Relaxed structures from a DFT study of one O atom on free-standing graphene with a single C vacancy whose 3 rim atoms are replaced by N

They can include metastable forms, forms that only their symmetry keeps from distorting, and reference structures, such as a clean host or a free molecule. Many lattices were held, and may come from another functional. Learned potentials proposed many of the starting structures, and made any amorphous part.

A sheet (68 C, 3 N and 1 O atoms, net moment 1 μB), relaxed in r2SCAN+rVV10:
72
Lattice="14.7365 0 0 -7.3683 12.7622 0 0 0 14" pbc="T T F"
C 7.367 8.565 6.147
C 7.367 9.994 6.123
C 7.367 4.257 6.245
C -2.457 5.665 6.244
C 2.455 5.665 6.243
C 4.913 5.673 6.223
C 7.367 5.678 6.208
C 9.821 5.673 6.223
C 3.683 6.377 6.219
C 6.141 6.395 6.196
C 8.593 6.394 6.196
C 11.051 6.377 6.22
C -3.684 7.795 6.212
C -1.229 7.789 6.239
C 1.226 7.788 6.238
C 3.682 7.794 6.211
C 6.142 7.821 6.17
C 8.593 7.821 6.171
C -4.911 8.511 6.193
C -2.453 8.499 6.23
C -0.002 8.499 6.248
C 2.45 8.499 6.229
C 4.908 8.511 6.192
C -4.898 9.929 6.205
C 4.896 9.928 6.205
C -6.101 10.694 6.155
C 6.097 10.694 6.156
N -6.064 12.036 6.175
N 6.061 12.034 6.179
C 4.902 1.411 6.32
C 7.367 1.414 6.298
C 9.832 1.41 6.321
C 6.131 2.123 6.294
C 8.602 2.122 6.294
C 3.677 3.532 6.307
C 6.137 3.545 6.268
C 8.598 3.544 6.268
C 11.058 3.532 6.308
C 2.455 4.246 6.285
C 4.909 4.249 6.263
C 9.825 4.249 6.264
C 12.279 4.245 6.287
C -0.001 5.665 6.284
C -1.231 6.373 6.251
C 1.228 6.373 6.25
C -2.445 9.914 6.253
C -0.001 9.916 6.269
C 2.442 9.914 6.253
C -3.671 10.625 6.255
C -1.226 10.626 6.28
C 1.223 10.626 6.28
C 3.668 10.624 6.255
C -3.667 12.035 6.315
C -1.226 12.048 6.305
C 1.224 12.048 6.305
C 3.665 12.035 6.315
C -4.924 12.697 6.321
C 4.921 12.696 6.323
C -2.451 12.754 6.326
C -0.002 12.759 6.305
C 2.448 12.753 6.327
C 2.42 1.389 6.434
C 12.315 1.387 6.436
C 3.655 2.106 6.351
C 11.078 2.106 6.352
C -1.227 3.544 6.375
C 1.225 3.544 6.374
C -0.002 4.258 6.363
C -1.226 2.142 6.544
C 1.224 2.143 6.544
N -0.001 1.587 6.983
O 0 0.698 7.877

A sheet (68 C, 3 N and 1 O atoms, net moment 1 μB), relaxed in r2SCAN+rVV10:
72
Lattice="14.7365 0 0 -7.3683 12.7622 0 0 0 14" pbc="T T F"
C 3.68 6.38 6.043
C 1.224 7.798 6.031
C 3.68 7.796 6.041
C -0.004 8.507 6.049
C 2.449 8.503 6.027
C -0.002 9.924 6.042
C 2.442 9.918 6.05
C 1.224 10.632 6.049
N -6.086 12.031 6.019
C 7.366 0.002 6.078
C 2.425 1.39 6.145
C 4.902 1.413 6.071
C 7.365 1.418 6.099
C 3.651 2.106 6.092
C 6.131 2.124 6.081
C 3.674 3.536 6.084
C 6.137 3.546 6.093
C 4.904 4.248 6.075
C 2.449 4.253 6.091
C 7.365 4.258 6.136
C -0.002 5.684 6.139
C 2.452 5.673 6.054
C 4.911 5.674 6.069
C 7.366 5.677 6.137
C 1.226 6.383 6.059
C 6.138 6.391 6.101
C -1.231 7.799 6.101
C 6.139 7.816 6.113
C 8.592 7.818 6.147
C -2.455 8.506 6.115
C 4.906 8.506 6.086
C 7.364 8.557 6.138
C -4.903 9.932 6.134
C -2.448 9.921 6.084
C 4.894 9.921 6.146
C -3.676 10.63 6.099
C -1.228 10.633 6.061
C 3.668 10.622 6.121
C -6.11 10.694 6.114
C -3.676 12.041 6.095
C -1.227 12.054 6.068
C 1.229 12.054 6.087
C -4.934 12.709 6.087
C -2.456 12.759 6.081
C 9.829 1.417 6.233
C 8.598 2.128 6.162
C 8.598 3.545 6.193
C 1.226 3.562 6.187
C -2.455 5.669 6.25
C 9.822 5.673 6.224
C -3.685 6.38 6.214
C -1.232 6.381 6.164
C 8.594 6.392 6.166
C -3.685 7.797 6.16
C -4.913 8.513 6.154
C 7.361 9.984 6.167
C 3.668 12.03 6.208
C 2.45 12.755 6.17
C 1.191 2.131 6.32
C 9.827 4.248 6.273
C 0.003 4.273 6.253
C 6.094 10.67 6.267
C 11.044 2.115 6.431
C 11.055 3.526 6.409
C -2.442 4.253 6.404
C -1.206 3.589 6.476
N 6.051 11.995 6.51
C 4.915 12.656 6.465
N 0.1 1.518 6.733
C 12.261 1.352 6.765
C -1.087 2.182 6.84
O 12.88 1.771 7.981

A sheet (68 C, 3 N and 1 O atoms, net moment 1 μB), relaxed in r2SCAN+rVV10:
72
Lattice="14.7365 0 0 -7.3683 12.7622 0 0 0 14" pbc="T T F"
N -0.003 1.493 5.907
C 2.405 1.39 6.023
C 4.893 1.409 6.002
C 7.367 1.414 5.989
C 9.84 1.409 6.002
C 12.328 1.392 6.024
C -1.164 2.142 5.985
C 1.161 2.141 5.984
C 3.642 2.102 6.005
C 6.131 2.119 5.997
C 8.603 2.119 5.997
C 11.091 2.102 6.006
C 3.669 3.533 6.012
C 6.136 3.535 6.015
C 8.597 3.535 6.015
C 11.064 3.534 6.013
C -1.222 3.563 6.023
C 1.218 3.562 6.022
C 4.901 4.242 6.025
C 7.367 4.241 6.032
C 9.833 4.242 6.025
C -2.455 4.258 6.03
C -0.001 4.272 6.023
C 2.453 4.258 6.03
C -2.462 5.675 6.044
C -0.001 5.69 6.03
C 2.459 5.675 6.044
C -1.229 6.389 6.037
C 1.228 6.389 6.037
C -1.23 7.803 6.033
C 1.228 7.803 6.033
C -0.001 8.51 6.019
C -2.45 9.922 6.04
C -0.001 9.928 6.002
C 2.449 9.922 6.04
C -1.226 10.636 6.003
C 1.225 10.636 6.003
C -1.228 12.051 5.992
C 1.226 12.051 5.991
C -2.46 12.76 6.006
C -0.001 12.759 5.983
C 2.458 12.76 6.005
C 4.91 5.663 6.061
C 7.367 5.664 6.08
C 9.824 5.664 6.061
C 3.687 6.378 6.067
C 6.143 6.375 6.101
C 8.591 6.375 6.101
C 11.048 6.378 6.067
C -3.693 7.802 6.093
C 3.691 7.802 6.092
C -2.459 8.511 6.054
C 2.458 8.511 6.054
C -3.676 10.63 6.082
C 3.675 10.631 6.083
C -3.683 12.045 6.054
C 3.681 12.045 6.053
C -4.931 12.722 6.11
C 4.928 12.724 6.111
C 6.154 7.797 6.186
C 8.58 7.797 6.186
C -4.911 8.508 6.162
C 4.911 8.508 6.163
C -4.893 9.922 6.177
C 4.892 9.922 6.178
C 7.368 8.495 6.28
C -6.072 10.706 6.327
C 6.07 10.708 6.329
N -6.061 11.997 6.312
N 6.057 11.998 6.318
C 7.369 9.958 6.732
O 7.357 9.985 8.093

A sheet (68 C, 3 N and 1 O atoms, net moment 3 μB), relaxed in r2SCAN+rVV10:
72
Lattice="14.7365 0 0 -7.3683 12.7622 0 0 0 14" pbc="T T F"
C 4.912 0 6.307
C 7.367 0.001 6.291
C 9.822 0 6.303
C 4.899 1.416 6.329
C 7.367 1.419 6.309
C 9.835 1.416 6.324
C 6.132 2.126 6.321
C 8.602 2.126 6.319
C 11.082 2.11 6.347
C 3.675 3.536 6.33
C 6.138 3.544 6.327
C 8.597 3.544 6.325
C 11.059 3.536 6.326
C -1.226 3.558 6.313
C 1.224 3.558 6.315
C 4.907 4.249 6.323
C 9.827 4.249 6.32
C -2.458 4.255 6.306
C -0.001 4.266 6.298
C 2.455 4.255 6.308
C 7.367 4.254 6.326
C -2.458 5.673 6.287
C -0.001 5.68 6.277
C 2.456 5.673 6.288
C 4.912 5.672 6.312
C 7.367 5.674 6.327
C 9.823 5.672 6.311
C -1.231 6.383 6.272
C 1.228 6.383 6.273
C 3.684 6.381 6.294
C 6.141 6.388 6.322
C 8.592 6.388 6.322
C 11.05 6.381 6.294
C -3.685 7.798 6.288
C -1.229 7.799 6.263
C 1.227 7.799 6.262
C 3.683 7.798 6.287
C 6.143 7.811 6.328
C 8.591 7.811 6.328
C -4.913 8.508 6.308
C -2.457 8.507 6.273
C -0.001 8.508 6.258
C 2.454 8.506 6.27
C 4.911 8.508 6.306
C -4.901 9.922 6.315
C -2.45 9.922 6.277
C -0.001 9.926 6.261
C 2.448 9.922 6.274
C 4.898 9.922 6.311
C -3.676 10.63 6.298
C -1.227 10.636 6.271
C 1.225 10.636 6.269
C 3.673 10.63 6.294
C -3.676 12.044 6.315
C 3.673 12.044 6.309
C -1.228 12.054 6.286
C 1.226 12.054 6.284
C 2.416 1.395 6.385
C 12.319 1.396 6.381
N -0.001 1.521 6.397
C -1.189 2.139 6.37
C 1.186 2.139 6.373
C 3.652 2.109 6.352
C 7.367 8.544 6.35
C 7.367 9.971 6.383
C -6.112 10.665 6.371
C 6.109 10.665 6.37
N -6.054 12.003 6.395
N 6.051 12.002 6.393
C -4.925 12.722 6.372
C 4.922 12.722 6.367
O 14.729 0.001 7.742

A sheet (68 C, 3 N and 1 O atoms, net moment 1 μB), relaxed in r2SCAN+rVV10:
72
Lattice="14.7365 0 0 -7.3683 12.7622 0 0 0 14" pbc="T T F"
O 12.915 1.752 5.947
C -0.851 2.319 6.748
C 12.016 1.221 6.833
N 0.236 1.633 6.862
N 5.973 11.968 7.099
C 4.798 12.615 7.225
C 10.984 2.055 7.29
C 11.059 3.508 7.323
C -1.137 3.597 7.286
C -2.431 4.228 7.348
C 1.287 2.191 7.476
C 9.84 4.233 7.533
C 6.065 10.687 7.494
C 0.042 4.285 7.648
C -2.447 5.643 7.572
C 9.829 5.664 7.589
C 11.058 6.366 7.607
C 7.35 10 7.6
C 2.453 1.41 7.739
C 9.789 1.39 7.689
C 8.602 3.538 7.703
C 1.272 3.583 7.726
C 8.599 6.392 7.675
C -3.686 7.79 7.696
C 8.591 7.821 7.675
C -4.913 8.514 7.675
C 7.361 8.569 7.688
C -4.91 9.935 7.702
C -6.119 10.707 7.664
N -6.099 12.05 7.736
C 3.617 12.006 7.709
C 8.584 2.119 7.808
C 7.379 4.258 7.803
C 0.011 5.684 7.839
C 7.374 5.681 7.763
C -1.228 6.367 7.759
C 6.151 6.401 7.842
C 6.143 7.825 7.792
C -2.462 8.497 7.813
C 4.881 9.928 7.77
C -3.685 10.63 7.807
C -3.684 12.044 7.83
C -4.936 12.72 7.753
C 2.416 12.74 7.826
C 7.359 1.414 7.947
C 3.671 2.118 7.904
C 3.696 3.548 7.946
C 6.151 3.549 7.915
C 2.483 4.273 7.937
C 4.926 5.684 7.946
C -1.238 7.782 7.873
C 4.908 8.518 7.878
C -2.461 9.913 7.88
C 3.645 10.61 7.866
C -2.465 12.759 7.93
C 4.907 1.414 7.957
C 6.134 2.128 7.958
C 4.925 4.26 7.954
C 2.47 5.684 8.013
C 1.232 6.383 7.995
C 3.696 6.391 8.011
C 1.22 7.793 8.044
C 3.686 7.806 8.003
C -0.015 8.493 8.003
C -0.02 9.912 8.035
C 2.429 9.91 8.024
C -1.243 10.624 7.981
C 1.205 10.622 8.047
C -1.243 12.046 7.991
C 1.201 12.04 7.995
C -0.019 12.757 8.002
C 2.447 8.5 8.053
